Simulation summary

r2SCAN+rVV10 run on (NH2 + H)/GaN(10-10) at a coverage of one NH2 on each surface Ga and one H on each surface N, reaction N-H* + WF6 → N-WF5* + HF (first ligand exchange), 0.99 nm² cell (remark: includes a rearrangement of the surface; other bonds change too) finished: zero-point correction to the adsorption energy before reaction = 0.06 eV
r2SCAN+rVV10 run on amorphous Si3N4 with 4.3 F and 4.3 NH per nm², etch step (*N)2SiF2 + Cl(g) → (*N)SiClF2 + *N• (Cl• breaking the Si-N back bond, from the Si side; once the site has reacted with 1 HF), at a site where one Si atom starts bonded to F at 1.58, F at 1.58, N at 1.73, N at 1.74 Å, 1.16 nm² cell (remark: one patch of a glass that a learned potential made; one site of one small amorphous model; the surface is metastable, as it has a lower form; without the halogen atom's spin-orbit coupling) finished: zero-point correction to the adsorption energy before reaction = 0.02 eV